Calculated properties

tetragonal Zn4CaSi3 (No. 123), As at the Si position (5-fold site), x_As = 16.7% by HSE12s → DOS within ~0.4 eV of EF 0.163 states/eV per atom
tetragonal Bi3Ba7O2 (No. 139), Sn at the Bi position (9-fold site), sublattice concentration 1/6 by r2SCAN+SOC → DOS within ~0.4 eV of EF 0.351 states/eV per atom
triclinic Zn3Au9La (No. 2), neutral Au vacancy (12-fold site), simulation box of 26 atoms by HSE → DOS within ~0.4 eV of EF 0.291 states/eV per atom
orthorhombic Ga3Fe5 (No. 65), neutral Fe antisite on the Ga site (next to 10 Fe and 2 Ga), simulation box of 32 atoms by GGA-PBEsol → DOS within ~0.4 eV of EF 0.867 states/eV per atom, near-EF spin polarization -50.33 %, net spin magnetisation per cell 43.19 μ_B, maximum local spin moment 2.411 μ_B
CuAu-I-type MnPt, Ni at the Mn position, sublattice concentration 1/16 by HSE → DOS within ~0.4 eV of EF 0.258 states/eV per atom, near-EF spin polarization 3.42 %, net spin magnetisation per cell 3.182 μ_B, maximum local spin moment 4.407 μ_B
MgTi3C (Pm-3m), Sn substituting for Mg, 1 in 8 by LDA → DOS within ~0.4 eV of EF 0.658 states/eV per atom
cubic InPt4Ba (No. 216), Sr at the Ba position, sublattice concentration 1/4 by mBEEF → DOS within ~0.4 eV of EF 0.363 states/eV per atom
rhombohedral Al4PtCo2Ru (No. 166), neutral Co vacancy, simulation box of 32 atoms by optB88-vdW → DOS within ~0.4 eV of EF 0.396 states/eV per atom
NbWS3Se (Pm), neutral Nb vacancy, 36-atom cell by TASK → DOS within ~0.4 eV of EF 0.396 states/eV per atom
tetragonal Al8Si (No. 139) by LDA → DOS within ~0.4 eV of EF 0.403 states/eV per atom
A15 Mo3Pt (Pm-3n), Sc substituting for Mo, 1 in 24 by HSE → DOS within ~0.4 eV of EF 0.766 states/eV per atom
trigonal Co2YP2 (No. 164) by LDA → DOS within ~0.4 eV of EF 0.684 states/eV per atom